Calculated properties

According to GGA-PBEsol, the band of the Si-O stretch of OH bonded to Si (mixed with the motion of the slab's own bonds; 2 modes per cell) at the reacting site after the step O-H* + O-SiMe2(NMe2)* → (O)2SiMe2* + HNMe2 (earlier: SiMe2(NMe2)2 binds at O-H and loses NMe2 as HNMe2) on amorphous SiO2 surface carrying 4.1 × 10¹⁴ OH/cm² (1.5 nm² cell) (remark: not checked against measurements; one small patch, and a learned potential made the glass; the product may have lower forms; rough, from few k-points) has an infrared intensity (per cell, summed over both in-plane directions) of 300 km/mol.
At the rev-vdW-DF2 level, the band of the rock of CH2 bonded to C and Si (mixed with the rock of CH2 bonded to two C; one mode per cell) at the reacting site after the step Si-H* + Si(nPr)Cl3 → Si-Si(nPr)Cl2* + HCl on (2×1)-reconstructed Si(100) surface with each dimer atom capped by a single H (1.2 nm² cell) (remark: not checked against measurements; the product may have lower forms) shows an infrared intensity (per cell, field normal to the surface) of 11 km/mol.
According to rev-vdW-DF2, the band of the wag of CH2 bonded to C and N (mixed with the umbrella of CH3 bonded to C; 3 modes per cell) at the reacting site after the step Ge-H* + Hf(NEtMe)4 → Ge-Hf(NEtMe)3* + HNEtMe on (2×1)-reconstructed Ge(100) surface with each dimer atom capped by a single H (1.3 nm² cell) (remark: not checked against measurements; the product may have lower forms) has an infrared intensity (per cell, field normal to the surface) of 11 km/mol.
According to rev-vdW-DF2, the band of the symmetric C-H stretch of CH2 bonded to two C (mixed with the symmetric C-H stretch of CH3 bonded to C; one mode per cell) at the reacting site after the step N-H* + Si(nPr)Cl3 → N-Si(nPr)Cl2* + HCl on β-Si3N4(0001) with 6.0 NH2 and 6.0 NH per nm² (1.5 nm² cell) (remark: not checked against measurements; the product may have lower forms) has an infrared intensity (per cell, field normal to the surface) of 0.2 km/mol.
At the GGA-PBEsol level, the band of the bend of OH bonded to two Hf (the highest in wavenumber of 5 such; 2 modes per cell) at the reacting site after the step (O)2HfCl2* + H2O → (O)2HfCl(OH)* + HCl (earlier: HfCl4 binds at O-H and loses Cl as HCl, then the grafted group loses Cl as HCl to another O-H) on hydroxylated m-HfO2(-111) surface (OH coverage: 2.3 nm⁻² terminal, 2.3 nm⁻² bridging) (1.3 nm² cell) (remark: not checked against measurements; the product may have lower forms) shows an infrared intensity (per cell, field normal to the surface) of 0.5 km/mol.
According to rev-vdW-DF2, the band of the Al-O stretch of OH bonded to two Al (mixed with the motion of the slab's own bonds; one mode per cell) at the reacting site after the step O-HfCl3* + H2O → O-HfCl2(OH)* + HCl (earlier: HfCl4 binds at O-H and loses Cl as HCl) on hydroxyl-covered (0001) face of alpha-Al2O3 with 15.3 bridged OH groups/nm² (1.4 nm² cell) (remark: not checked against measurements; the product may have lower forms; less sure, as it couples to atoms that were held) has an infrared intensity (per cell, field normal to the surface) of 3.9 km/mol.